Calculated properties

formula  space group  case  experiment  theory  remark  result
MoRu  P$\bar{6}$m2  tungsten substitutional on molybdenum (W$_\text{Mo}$), substituted fraction x = 1/18  -  rev-vdW-DF2  doubtful: it includes the strain energy of another functional's geometry  substitution energy E$_{sub}$ 0.02 eV
Hf$_2$KLaO$_6$  Fm$\bar{3}$m  -  -  PBE  -  density 7.449 g cm⁻³; average nearest-neighbor distance 2.235 Å; unit-cell parameter a 8.256 Å; average distance between Hf and its 6 nearest neighbours 2.064 Å
hexagonal In$_2$S$_4$Zn  P6$_3$mc  ultrathin sheet, layer count 2  -  r2SCAN+D3(BJ)  -  cleavage energy E$_{cl}$ 0.67 J m⁻²
InSn  C2/m  (010) surface, 8.5 Å film  -  WC  -  electronic density of states near the Fermi level (within about 0.2 eV) 0.604 states/eV per atom
As$_2$AuCoS$_2$  P2$_1$  (100) slab, 5.9-Å-thick slab  -  PBEsol  -  EA 4.61 eV
ordered Mg$_{0.25}$Zn$_{0.75}$O  P3m1  silver substitutional on zinc (Ag$_\text{Zn}$) (site 4 of 6), doped with 16.7% silver  -  r2SCAN  -  unit-cell parameter a 3.258 Å; unit-cell parameter c 21.37 Å; average distance from the impurity site to the 4 nearest atoms 2.189 Å; relative change in volume per atom 3.502 %
Y2TaNbO8  C2  -  -  r2SCAN  -  unit-cell parameter a 7.030 Å; length of lattice vector b 10.98 Å; unit-cell parameter c 5.076 Å
S$_4$Se$_2$Zr$_3$  -  ultrathin sheet  -  PBEsol  -  calculated band gap 0.76 eV
GaInNSb  R3m  (11$\bar{2}$0) slab, 5.8-Å-thick slab  -  LDA  doubtful  electronic density of states near the Fermi level (within about 0.2 eV) 0.149 states/eV per atom
Li2CdSnGe2  R3m  -  -  PET-OMAD-S (machine-learned potential)  -  G$_H$ 21.17 GPa; isotropic Young's modulus in the Voigt–Reuss–Hill (VRH) scheme 54.82 GPa; second-order elastic constant C$_{11}$ 76.95 GPa; second-order elastic constant C$_{12}$ 33.76 GPa; second-order elastic constant C$_{13}$ 26.81 GPa; second-order elastic constant C$_{33}$ 72.58 GPa
ordered Hf$_{0.5}$Ti$_{0.5}$O$_2$  P$\bar{4}$2$_1$m  (100) slab, 7.1-Å-thick slab  -  PBE  -  EA 5.06 eV
low cristobalite (O$_2$Si)  -  (001) slab, 7.0-Å-thick slab  O2Si (phase not stated): mean surface energy = 0.287 J/m²  LDA  doubtful: it includes the strain energy of another functional's geometry  E$_{surf}$ 2.19 J m⁻²